Ru(acac)2(CO)2* → Ru(acac)(CO)2* + acac* on Ru(10-15)/CO (5.9 CO per nm²), 1.69 nm² cell, acac: acetylacetonate by r2SCAN+rVV10//rev-vdW-DF2 (remark: the same calculation in rev-vdW-DF2 missed its lab check on clean surfaces' barriers; any barrier to entering the layer is left out; DFT didn't follow the whole path) → E_a,app (from the gas-phase reactant) -2.29 eV